Q: What does DFT (r2SCAN) give for Ge substituting for Al (next to 3 N) in In3Al3N4P2 (P3m1) (11.1% Ge)?
A: The lattice constant a is 3.541 Å, the lattice constant c is 17.89 Å, the mean distance from the doped site to its 3 nearest neighbours is 2.497 Å and the change in volume per atom is 1.376 %.